Cu₈Pt₂Ti (Cm, No. 8) / DFT (PBEsol) / formation energy: -0.14 eV/atom